amorphous In-Zn oxide (In:Zn = 1:1), In atom (neighbours O at 2.05, 2.07, 2.09 and 2.10 Å; nearest metal Zn at 3.12 Å; 2.29 Å from the defect) at an O vacancy (charge +2; the missing O was bonded to 2 In and 2 Zn; nearest metals Zn at 2.1 Å, In at 2.3 Å, In at 2.5 Å, Zn at 3.0 Å and Zn at 3.1 Å) | r2SCAN meta-GGA (remark: not checked against measurements; a learned potential made the glass; without the cell's charged background, about 0.2 eV higher per unit of positive charge; with the core hole its sign may differ) | In 1s XPS binding energy shift (initial-state approximation) referenced to the mean of all In sites in the defect-free film: 0.33 eV | ΔE$_B$(In 1s, initial state) with respect to the same site in the defect-free cell: 0.30 eV
antiperovskite La$_3$PbC, r2SCAN-relaxed structure | GGA-PBEsol | ρ₀λ product (constant mean free path approximation): 25.7 ×10⁻¹⁶ Ω m²